1. Si (silicon), Au–In defect pair (Au_Si–In_Si), total magnetization (μB): 1 for q = -1, 0 for q = -2: HISS (remark: such values missed their lab check) relaxation energy (charge -1, from the geometry of charge -2) 0.15 eV, Huang Rhys factor (charge -1, from the geometry of charge -2) 10, effective phonon energy (charge -1, along the -1/-2 configuration coordinate) 15 meV, relaxation energy (charge -2, from the geometry of charge -1) 0.15 eV, Huang Rhys factor (charge -2, from the geometry of charge -1) 9.9, effective phonon energy (charge -2, along the -1/-2 configuration coordinate) 15 meV